DFT results

## ZB GaAs, Be_Ga–Va_Ga, net magnetization 2 μB (q = -2), 1 μB (q = -3)
HISS results
remark: the pair isn't bound at some charges; from an extrapolated curve; such barriers missed their lab check, and real ones can be far lower
classical electron-capture energy barrier from the crossing of the configuration-coordinate curves, initial charge -2: 0.15 eV

## V_O near the GeO2/Ge(001) interface, z = 0.4 Å into a-GeO2 (z = 0 at interface 1), bonding neighbors: 2 Ge
HSE06 results
remark: one site in one model
total spin magnetization in charge state -2: 0.00 Bohr magnetons
shortest distance between Ge atoms on opposite sides of the vacancy, charge state -2: 3.51 Å

## monoclinic As2Se3, Ta_i
DD-RSH-CAM results
remark: a lower state may be missing; spin-orbit coupling matters here, and is left out; less sure for a partly filled d or f shell; a charge may not be stable; this method missed its lab check
(-1/-2) level's depth below the conduction band minimum: 0.02 eV

## gas-phase dissociative electron attachment e⁻ + Y(OH)(OEt)2 → Y(OH)(OEt)⁻ + OEt
PBE0-D3(BJ)//ωB97X-D3(BJ) results
remark: not checked against measurements; a structure keeps a stray imaginary mode
thermodynamic threshold energy at 0 K: 3.80 eV

## metathesis reaction Nb(CH3)2F3 + Al(CH3)3 → Nb(CH3)3F2 + Al(CH3)2F in the gas phase
PBE0-D3(BJ)//ωB97X-D3(BJ) results
remark: not checked against measurements
enthalpy of reaction at 298 K: -22.5 kJ/mol

## 3C-GaP, Cl hopping between interstitial positions, path: the lowest for long-range travel, charge -1
PBEsol results
remark: a rival form or path lies close; not checked against measurements
lowest principal value of the migration dipole tensor, P_saddle − ⟨P_ground⟩ with the ground state averaged over its orientations (positive when it dilates the lattice): -5.3 eV
intermediate principal component of the activation elastic dipole, saddle point minus orientation-averaged ground state (positive if it expands the crystal): -3.3 eV
maximum eigenvalue of the elastic dipole difference P_saddle − ⟨Pgs⟩, with ⟨ ⟩ the average over orientations (positive = expansive): 9.9 eV

## unsupported 6-cation-layer (111) slab cleaved from ferroelectric o-ZrO2 (Pca21), c-polarized, +P face with 1 extra OH⁻ and −P face with 1 extra H⁺, doped 2 Y for Zr with 1 O vacancy per 46 Å² cell, dopants central
one-shot HSE06 on r2SCAN+rVV10 orbitals and geometries results
remark: not checked against measurements
dopant formation energy with bixbyite Y2O3 as source and monoclinic ZrO2 as sink: 0.215 eV per Y

## HfF4(-111), reaction Hf* + 4 F* + 2 Si(CH3)3(OCH3)(g) → Hf vacancy + HfF2(OCH3)2(g) + 2 SiF(CH3)3(g) at a top Hf atom (originally bonded to 6 F), 1.78 nm² cell
r2SCAN+rVV10 results
remark: this method missed its lab check on which materials etch
energy of the overall reaction per atom removed: 2.67 eV

## In adatom on free-standing monolayer GaS
HSE06 results
ground-state charge for electron chemical potential at midgap: 1 e
highest thermodynamically stable charge state: 1 e
q_min (stable charge states): -1 e

## cyclo-C(CH2CH3)CH2CH2CH2CH_ads at the Ir(100) surface
detailed balance with unit sticking on optB88-vdW//rev-vdW-DF2 results
remark: the same calculation in rev-vdW-DF2 missed its lab check on binding energies
base-10 logarithm of the desorption rate constant in s⁻¹ at 200 °C: -1.1
base-10 logarithm of the desorption rate constant in s⁻¹ at 300 °C: 2.3
base-10 logarithm of the desorption rate constant in s⁻¹ at 400 °C: 4.7

## polar orthorhombic (Pca21) Hf0.5Zr0.5O2 with Mg on 6.25% of the cation sites and Nb on 12.5% of the cation sites, stress-free, single Hf13Zr13Nb4Mg2O64 special quasirandom structure, collective polarization reversal through the nonpolar tetragonal intermediate
r2SCAN+rVV10 results
remark: not checked against measurements; the tetragonal structure is distorted
ferroelectric switching barrier: 49.7 meV per formula unit
ΔE(reversed − initial), same dopant site occupancy: -9.1 meV per formula unit
Ps = ΔP/2 along the c axis: 52.9 μC/cm2

## aqueous reduction reaction [WOCl(OH)3(H2O)]⁻ + H⁺ + e⁻ ⟶ [WCl(OH)4(H2O)]⁻
ωB97M-V/C-PCM//B3LYP-D4 with no outer waters results
remark: the same calculation in ωB97M-V/SMD missed its lab check
standard reduction potential on the SHE scale: -0.85 V